When kyawthuite (BiSbO₄) is calculated with r²SCAN+D3 (remark: the highest polar mode's), the ωTO(Γ) is 708 cm^-1.
When zero-dimensional perovskite Cs₄PbBr₆ (R3̄c) is calculated with PBE+D3 (remark: the highest polar mode's), the ωTO(Γ) is 104 cm^-1.
We ran HSEsol on tetragonal Na₃SbS₄ (remark: the highest polar mode's) and found that its ωTO(Γ) is 406 cm^-1.
We ran RPBE on galena (PbS) (Fm3̄m) (remark: negative for an imaginary frequency, so the structure is unstable in this method) and found that its ωTO(Γ) is -26.7 cm^-1. Experiment gives PbS (Fm-3m) a zone-centre TO phonon of 65.3 cm⁻¹ (300 K).
We ran revTPSS on rock-salt MgO and found that its ωTO(Γ) is 392 cm^-1. When it is measured, the zone-centre TO phonon is 398.2 cm⁻¹.
We ran LAK on cubic diamond (C) and found that its ωTO(Γ) is 1342 cm^-1 and its zone-center LO phonon frequency is 1342 cm^-1. In experiments on C (Fd-3m), the zone-centre TO phonon is 1332 cm⁻¹ (diamond, first-order Raman shift) and the zone-centre LO phonon is 1332 cm⁻¹ (diamond).
We ran PET-MAD, harmonic, on a structure that the potential relaxed and DFT didn't on KF (Fm3̄m) and found that its ωTO(Γ) is 204 cm^-1. When KF (Fm-3m) is measured, the zone-centre TO phonon is 190 cm⁻¹ (cubic).
We ran PBE+D3 on double perovskite Ba₂MgWO₆ (remark: the highest polar mode's) and found that its ωTO(Γ) is 586 cm^-1.
When xenotime YPO₄ (I4₁/amd) is calculated with B3LYP (remark: the highest polar mode's), the ωTO(Γ) is 1046 cm^-1.
When wurtzite GaN (P6₃mc) is calculated with LDA (remark: the highest polar mode's), the ωTO(Γ) is 561 cm^-1. Measurements on GaN (P63mc) find a zone-centre TO phonon of 533 cm⁻¹.
When calomel (HgCl) is calculated with r²SCAN+D4 (remark: the highest polar mode's), the ωTO(Γ) is 228 cm^-1.
When monoclinic GaTe is calculated with r²SCANh (remark: the highest polar mode's), the ωTO(Γ) is 278 cm^-1.
We ran HSE06+D3 on cubic NbC and found that its ωTO(Γ) is 580 cm^-1. Experiment gives it a zone-centre TO phonon of 17 THz (zone-centre optical mode, TO and LO not distinguished).
When SiP2O7 (Pa-3) is calculated with HSEsol (remark: the highest polar mode's), the ωTO(Γ) is 1246 cm^-1.
We ran SCAN on Ge-I and found that its ωTO(Γ) is 298 cm^-1 and its zone-center LO phonon frequency is 298 cm^-1. Experimentally, it has a zone-centre TO phonon of 302 cm⁻¹ (Raman scattering) and a zone-centre LO phonon of 300.7 cm⁻¹ (diamond, Raman).
When Li₂GeO₃ (Cmc2₁) is calculated with GGA-PBEsol (remark: the highest polar mode's), the ωTO(Γ) is 785 cm^-1.
When zinc-blende CuBr is calculated with HSE06, the ωTO(Γ) is 126 cm^-1. When it is measured, the zone-centre TO phonon is 125 cm⁻¹ (zincblende).
We ran LDA on rock-salt BaO and found that its ωTO(Γ) is 85.9 cm^-1. Measurements on it find a zone-centre TO phonon of 4.32 THz, or 144 cm⁻¹ (rock salt, 300 K, inelastic neutron scattering).
We ran GGA-PBEsol on α-MoO₃ (Pnma) (remark: the highest polar mode's) and found that its ωTO(Γ) is 1037 cm^-1.
When alpha-CsCl is calculated with LAK, the ωTO(Γ) is 104 cm^-1. In the lab, it shows a zone-centre TO phonon of 99 cm⁻¹ (infrared reflectivity oscillator fit).
When eskolaite (Cr₂O₃) is calculated with PBE0 (remark: the highest polar mode's), the ωTO(Γ) is 617 cm^-1.
When fluorite CdF₂ (Fm3̄m) is calculated with GGA-PBEsol, the ωTO(Γ) is 215 cm^-1. In experiments on it, the zone-centre TO phonon is 206 cm⁻¹ (fluorite, 298 K).
When monoclinic Ga₂S₃ (Cc) is calculated with PBE0 (remark: the highest polar mode's), the ωTO(Γ) is 411 cm^-1. When Ga2S3 (γ, F-43m) is measured, the zone-centre TO phonon is 9.45 THz (298 K, infrared reflectivity).
When zinc-blende GaAs (F-43m) is calculated with HSE06+D3, the ωTO(Γ) is 280 cm^-1. As measured, it has a zone-centre TO phonon of 268.2 cm⁻¹ (300 K, FTIR reflectivity fit).